Computed values

gas-phase reaction WCp(CO)2(NO) → W(CO)2(NO) + Cp | PBE0-D3(BJ) | shortest W-C distance to the leaving ligand in the reactant 2.350 Å | longest W-C distance to the leaving ligand in the reactant 2.364 Å | total Wiberg-Mayer bond order to the leaving ligand 1.14 | Bader charge on the leaving ligand in the reactant -0.40 e | electronic dissociation energy to unrelaxed fragments 607 kJ/mol
short-circuited Pt(001)/PbTiO3(001)/Pt(001) capacitor with a tetragonal P4mm film, 17 cation planes thick, ending in TiO2, fcc Pt strained to fit the film, abrupt single-domain model, with Zr in place of all the outermost cations at its top interface, polarized away from the top interface | RPBE on r²SCAN+rVV10 geometries (remark: the same calculation in HSE06 missed its lab check) | electron barrier (interface that the polarization points away from) 0.42 eV | electron barrier (interface that the polarization points toward) 0.39 eV | hole barrier (interface that the polarization points away from) 1.36 eV | hole barrier (interface that the polarization points toward) 1.39 eV
amorphous InGaZnO4, Zn atom (neighbours O at 1.92, 1.98, 1.99 and 2.03 Å; H at 1.71 Å; nearest metal Zn at 2.92 Å; 1.71 Å from the defect) at interstitial H (charge 0; as H on metal; nearest metals Zn at 1.7 Å, In at 2.2 Å, Ga at 2.7 Å, Ga at 3.1 Å and Ga at 3.2 Å) | r²SCAN (remark: a learned potential made the glass; the structure isn't a minimum in HSE06; the isotropic part lacks core polarization; this form is never the stable one in HSE06) | isotropic ⁶⁷Zn hyperfine coupling -67.1 MHz | principal ⁶⁷Zn hyperfine value (smallest in size) -43.4 MHz | principal ⁶⁷Zn hyperfine value (middle in size) -72.3 MHz | principal ⁶⁷Zn hyperfine value (largest in size) -85.6 MHz
dissociative electron attachment to gas-phase HfF2Cl2 yielding HfFCl2⁻ + F | ωB97M-V//ωB97X-D3(BJ) (remark: not checked against measurements) | thermochemical threshold energy at 0 K 5.54 eV